Cs3SO4Br (space group P-43m, No. 215) by DFT-PBEsol (remark: without LO-TO splitting) => top optical phonon 999 cm⁻¹
Y3RuPb3Ge2 (space group P-62m, No. 189) by PET-MAD-S 1.6 (machine-learned potential) (remark: without LO-TO splitting) => top optical phonon 191 cm⁻¹